{"compound": "short-circuited W(110)/HfO₂(001)/W(110) capacitor with a polar Pca2_1 film", "system": "8 cation planes thick, bcc W strained to fit the film, abrupt single-domain model, polarization counted from cubic fluorite, with 1/2 O added for each outermost cation at its top interface, polarized away from the top interface, at the interface that the polarization points away from", "method": "r2SCAN+rVV10", "remark": "not checked against measurements", "number of contacts per unit area between film O and electrode W atoms [per nm²]": 25.5, "length of the shortest contact between oxygen in the film and tungsten in the electrode [Å]": 1.98, "mean separation of film O and electrode W atoms in contact across the interface [Å]": 2.15, "number of contacts per unit area between film Hf and electrode W atoms [per nm²]": 25.5, "length of the shortest contact between hafnium in the film and tungsten in the electrode [Å]": 2.98, "mean separation of film Hf and electrode W atoms in contact across the interface [Å]": 3.56}